First-principles data

Q: What does DFT (LDA) give for neutral Va_N (site 14 of 16) in ordered Si₁.₂₅Ge₁.₇₅N₄ (P1) (28-atom host supercell, chemical potentials taken from the elemental phases) (remark: doubtful: it includes the strain energy of another functional's geometry)?
A: The formation energy is 4.27 eV.

Task: estimate the DFT-HSE06 result for Bi_Se (site 1 of 3) in a sheet of Hf₂PtS₃Se₃ (1 out of 9) (remark: doubtful).
Answer: net spin moment of the cell 0.000 μB and largest spin moment on one atom 0.000 μB

Task: estimate the r2SCAN+rVV10 result for Hf₄Fe(100) (I4/m) (11.5 Å thick film) (remark: doubtful: it includes the strain energy of another functional's geometry).
Answer: surface energy 2.38 J/m2

Task: estimate the SOGGA result for Mo2PtC (P-3m1).
Answer: density of states within about 0.4 eV of the Fermi level 0.707 states/eV per atom

Q: What does r2SCAN+D3(BJ) give for the (001) surface of Ti5In6 (Immm) (13.2 Å film)?
A: The density of states within about 0.2 eV of the Fermi level is 0.967 states/eV per atom.

Task: estimate the DFT-PBEsol result for Co₂ZnSi (Fm3̄m).
Answer: formation energy -0.41 eV/atom

Q: What does r2SCAN+rVV10 give for Cu₃Ag₆Pd₃Sn₄ (Cm) (remark: doubtful: it includes the strain energy of another functional's geometry)?
A: The energy of mixing from Cu3Ag3Sn2 and Ag3Pd3Sn2 in the Pmm2 structure is -14.01 meV/atom.

Q: What does DFT-r2SCAN give for NbMoN₂(112̄0) (P6₃/mmc) (7.2 Å thick film)?
A: The theoretical band gap is 0.00 eV.

Q: What does rev-vdW-DF2 give for Sc₃Se₂S₂(110) (C2/m) (3.5 Å thick film)?
A: The work function is 4.38 eV.

Task: estimate the r2SCAN+D3(BJ) result for Ta2Mo2S7Se (Cm).
Answer: lattice constant a 25.20 Å, lattice constant b 3.272 Å, lattice constant c 5.676 Å, density 6.239 g/cm³, mean distance to the nearest neighbour 2.431 Å and β of the conventional cell 102.9 °

Q: What does DFT-PBEsol give for ScZr₄Co₅(101) (P4/mmm) (9.2 Å thick film)?
A: The work function is 3.83 eV.

Q: What does DFT-PBEsol give for BaSn₂O₃ (Cmcm)?
A: The formation energy is -1.89 eV/atom.

Task: estimate the DFT-PBEsol result for Bi₃Te₂Se₂ (C2/m).
Answer: bulk modulus 31 GPa

Q: What does DFT-PBEsol give for Fe_Mn in Na₂MnTeO₆ (R3) (1 out of 4)?
A: The substitution energy is 1.57 eV.

Q: What does MACE-MPA-0 (machine-learned potential) give for Pu₂Pt(010) (Pnma) (8.2 Å thick film)?
A: The surface energy is 0.96 J/m2.

Q: What does DFT-PBEsol give for Co₄PtAl₅ (P4/mmm)?
A: The volume is 11.9 Å³/atom.

Q: What does DFT-PBEsol give for Rh_Ir (next to 12 Ir) in Ir₃Cu (P4/mmm) (with 16.7% rhodium)?
A: The density of states within about 0.4 eV of the Fermi level is 0.905 states/eV per atom.

Q: What does BEEF-vdW give for Cu2GaAsSe4 (I-42m) (remark: doubtful: it includes the strain energy of another functional's geometry)?
A: The formation energy is -0.21 eV/atom.

Task: estimate the r2SCAN+rVV10 result for Ni_Cu (13-fold site) in TaCu₃ (P4/mmm) (1 out of 24).
Answer: density of states within about 0.4 eV of the Fermi level 0.562 states/eV per atom

Task: estimate the DFT-r2SCAN result for Si_Al (site 2 of 2) in BaAl₄O₇ (C2/c) (1 out of 8).
Answer: lattice constant a 13.23 Å, lattice constant b 9.290 Å, lattice constant c 5.619 Å, mean distance from the doped site to its 4 nearest neighbours 1.647 Å and change in volume per atom 0.815 %

Q: What does DFT-PBEsol give for AuInO₂ (R3̄m)?
A: The density of states within about 0.4 eV of the Fermi level is 0.191 states/eV per atom.

Q: What does rMS-RPBEl give for SrY4Se5 (R-3m)?
A: The density of states within about 0.4 eV of the Fermi level is 0.400 states/eV per atom.

Task: estimate the DFT-r2SCAN result for Na substituting for K in Cs2KRhF6 (Fm-3m) (1 in 4).
Answer: lattice constant a 8.991 Å, mean distance from the doped site to its 6 nearest neighbours 2.477 Å and change in volume per atom -2.302 %

Task: estimate the r2SCAN+rVV10 result for neutral Va_V in V₃N₂ (R3̄c) (40-atom supercell).
Answer: density of states within about 0.4 eV of the Fermi level 0.568 states/eV per atom